first intermediate of Si-N bond cleavage by H3PO4 in the silicon nitride cluster model SiF3-NH2 in water, 3 further explicit waters, etchant at 1 mol/L, associative path; at this point: adduct | B3LYP-D4/C-PCM | new bond–leaving group bond angle 89 °